DFT results

Ga4Si3GeTe4 [Cm] / PET-OMAD-S (machine-learned potential) (remark: doubtful: it includes the strain energy of another functional's geometry) / ΔE_mix vs. R-3m GaGeTe and R-3m GaSiTe 0.405 meV/atom
Ga2SiGeTe2 [Cm] / PET-OMAD-S (machine-learned potential) (remark: doubtful: it includes the strain energy of another functional's geometry) / ΔE_mix vs. R-3m GaGeTe and R-3m GaSiTe 0.697 meV/atom